First-principles data

Hg5ZnS4Te2 (space group P3m1), on the lattice of Cd5ZnS4Te2; PET-MAD-S 1.6+D3(BJ) (machine-learned potential); polycrystalline shear modulus in the Voigt-Reuss-Hill approximation 12.62 GPa; Hill-averaged Young's modulus 35.30 GPa; single-crystal elastic constant C11 71.99 GPa; single-crystal elastic constant C12 48.61 GPa; single-crystal elastic constant C13 45.76 GPa; single-crystal elastic constant C33 100.2 GPa
Lu2ScO2 (space group I4/mmm), on the lattice of Lu2BiO2; SevenNet-0 (machine-learned potential) (remark: doubtful: a control may not isolate what it is meant to, or may not be quite as described); polycrystalline shear modulus in the Voigt-Reuss-Hill approximation 20.94 GPa; Hill-averaged Young's modulus 51.24 GPa